DFT results

[r2SCAN on HSE06 geometries] 4H-SiC in P63mc, S on C's site next to vanadium (V, which isn't a vacancy) on Si's site, 4H polytype, charge 0, spin 3/2, on the quasi-cubic site of C and the quasi-cubic site of Si, about Cs symmetry, nucleus: Si with 4 C at 1.83 to 1.93 Å, 2.68 Å from the atom with the most spin: net spin on the atom (in its Voronoi cell) = 0.035 electrons